{"formula": "bismuth niobate", "sg": "P1̄", "case": "substitutional ruthenium impurity at the niobium site (site 1 of 2), 1-in-4 replacement", "xc": "PBEsol+SOC", "total spin moment m_s of the cell [μ_B]": 2.977, "largest local magnetic moment (spin contribution) [μ_B]": 1.727, "largest single-atom μ_orb (magnitude) [μ_B]": 0.039}